First-principles data

Nb2Co4AlGa (space group I-4m2) / PET-OMat-S (machine-learned potential) / formation energy -0.2 eV per atom
CaCu3O4 (space group No. 65) / r²SCAN / formation energy -1.3 eV per atom
NbSn2PtS8 (space group No. 10) / SCAN+rVV10 (remark: doubtful: it includes the strain energy of another functional's geometry) / formation energy -0.6 eV per atom
ZrSnSSe3 (space group No. 8) / HSE (remark: doubtful: it includes the strain energy of another functional's geometry) / formation energy -0.9 eV per atom
Ba2Ag3Se2S2 (space group I4/mmm) / vdW-DF-cx / formation energy -1.1 eV per atom
Pb7S5Se2 (space group C2/m) / r²SCAN / formation energy -0.7 eV per atom
V2MoS2Se4 (space group P3m1) / HSE (remark: doubtful: it includes the strain energy of another functional's geometry) / formation energy -0.9 eV per atom
BaZn2P2 (space group No. 164) / vdW-DF-cx (remark: doubtful: it includes the strain energy of another functional's geometry) / formation energy -0.7 eV per atom
Co6Pd2FeNi (space group Amm2) / r²SCAN / formation energy 0.0 eV per atom
FeMoS4Cl (space group No. 129) / HSE (remark: doubtful: it includes the strain energy of another functional's geometry) / formation energy -0.3 eV per atom
Zr4PtCu (space group No. 97) / SevenNet-l3i5 (machine-learned potential) / formation energy -0.4 eV per atom
Zr2Co3NiSi4 (space group No. 21) / r²SCAN / formation energy -0.8 eV per atom
TaRu (space group No. 74) / GGA-PBEsol / formation energy -0.2 eV per atom
Nb4GaO8 (space group No. 216) / MACE-MPA-0 (machine-learned potential) / formation energy -2.3 eV per atom
KNi2S2 (space group I4/mmm) / GGA-PBEsol / formation energy -0.7 eV per atom
GeWS2Se2 (space group No. 164) / RPA@r²SCAN / formation energy -0.4 eV per atom
Co3Pt2Fe3 (space group No. 166) / HSE / formation energy -0.4 eV per atom
Cr4Ga (space group No. 87) / LAK (remark: doubtful: it includes the strain energy of another functional's geometry) / formation energy 0.5 eV per atom
Au2CuSb4 (space group No. 166) / PET-OMat-S (machine-learned potential) / formation energy 0.0 eV per atom
CsHSb2MoO9 (space group P21/c) / r²SCAN / formation energy -1.6 eV per atom
Mn2Co3Sn (space group Cmmm) / GGA-PBEsol / formation energy 0.0 eV per atom
Ca3YTe4 (space group No. 65) / LDA (remark: doubtful: it includes the strain energy of another functional's geometry) / formation energy -1.6 eV per atom
Zr3SiO8 (space group No. 121) / vdW-DF / formation energy -3.4 eV per atom
ordered MgPbSTe0.5Se0.5 (space group No. 6) / r²SCAN / formation energy -0.9 eV per atom
Sr3Cu2Zn2As4 (space group No. 164) / GGA-PBEsol / formation energy -0.7 eV per atom
Ga3SbSTe5 (space group No. 160) / rev-vdW-DF2 / formation energy -0.2 eV per atom
HfTiZrS3Se3 (space group No. 146) / HSE06+D3(BJ) (remark: doubtful: it includes the strain energy of another functional's geometry) / formation energy -1.6 eV per atom
TaPd6Zn (space group No. 123) / LDA (remark: doubtful: it includes the strain energy of another functional's geometry) / formation energy -0.5 eV per atom
Zr2SiC (space group P63/mmc) / GGA-PBEsol / formation energy -0.9 eV per atom
Au4Ag2Li3 (space group C2/m) / SOGGA (remark: doubtful: it includes the strain energy of another functional's geometry) / formation energy -0.3 eV per atom
Y2STeH2 (space group No. 164) / r²SCAN / formation energy -1.5 eV per atom
LaOs2Ge2 (space group No. 139) / GGA-PBEsol / formation energy -0.4 eV per atom